Compound; Symmetry; Case; Functional; Remark; E_b of the most stable configuration found (E_b > 0 for attraction) [eV]
cubic Ir; Fm-3m; defect pair of ruthenium and off-center oxygen, each replacing one iridium atom,, supercell size: 108 sites; DFT-r2SCAN; "this method missed its lab check on indium's pairs in Cu and Ag; may include binding to the vacancy beside O"; 0.235